{"formula": "InPt4Hf", "sg": "P21/m, monoclinic", "case": "Fe-on-Pt substitution (Fe_Pt) (next to 3 Hf, 1 In and 8 Pt), 1 in 16", "xc": "DFT (r2SCAN)", "D(E) averaged from about 0.4 eV below to about 0.4 eV above EF [states/eV per atom]": 0.322, "spin polarization near the Fermi level [%]": -20.27, "net spin magnetization integrated over the cell [μB]": 3.307, "largest single-site spin moment (m_max) [μB]": 3.113}
{"formula": "Ti6VRh5", "sg": "C2/m", "case": "Au substituting for Rh (next to 4 Rh, 8 Ti and 2 V), 1 in 15", "xc": "DFT-PBEsol", "D(E) averaged from about 0.4 eV below to about 0.4 eV above EF [states/eV per atom]": 0.942}
{"formula": "VSnS2Se2", "sg": "Cm", "case": "I substituting for Se (next to 1 Sn and 2 V), 1 in 12", "xc": "rVV10", "D(E) averaged from about 0.4 eV below to about 0.4 eV above EF [states/eV per atom]": 0.474, "spin polarization near the Fermi level [%]": 41.17, "net spin magnetization integrated over the cell [μB]": 4.69, "largest single-site spin moment (m_max) [μB]": 1.165}
{"formula": "Ni7Co", "sg": "Fm-3m, cubic", "xc": "MS0", "remark": "doubtful: differences from other cells or methods may come from unequal k-meshes, smearings or other settings", "D(E) averaged from about 0.4 eV below to about 0.4 eV above EF [states/eV per atom]": 0.481, "spin polarization near the Fermi level [%]": -40.40}
{"formula": "Pt4Sr3Ge2", "sg": "C2/m, monoclinic", "xc": "r²SCAN+SOC", "D(E) averaged from about 0.4 eV below to about 0.4 eV above EF [states/eV per atom]": 0.402}
{"formula": "Pd2PtSc", "sg": "P4/mmm, tetragonal", "case": "neutral Pt vacancy defect (Vac_Pt), 32-atom cell", "xc": "r²SCAN+SOC", "D(E) averaged from about 0.4 eV below to about 0.4 eV above EF [states/eV per atom]": 0.629}
{"formula": "L10 NiPt", "sg": "P4/mmm", "case": "Pd substituting for Ni, 1 in 16", "xc": "optB88-vdW", "D(E) averaged from about 0.4 eV below to about 0.4 eV above EF [states/eV per atom]": 1.522, "spin polarization near the Fermi level [%]": -27.75, "net spin magnetization integrated over the cell [μB]": 14.34, "largest single-site spin moment (m_max) [μB]": 0.664}
{"formula": "PtTa3", "sg": "Pm-3n, cubic", "case": "neutral Pt vacancy defect (Vac_Pt), 32-atom cell", "xc": "optPBE-vdW", "D(E) averaged from about 0.4 eV below to about 0.4 eV above EF [states/eV per atom]": 0.950}